According to TASK, 1T-niobium(IV) telluride (uniaxially strained by -2.4% along [11-20], zero transverse strain) has a density of states within about 0.2 eV of the Fermi level of 0.574 states/eV per atom and a mean Fermi velocity of 5.000 10⁵ m/s.
According to PET-OMat-S (machine-learned potential), triclinic Ba2MnN3 [P-1, triclinic] has a volume of 18.3 Å³ per atom.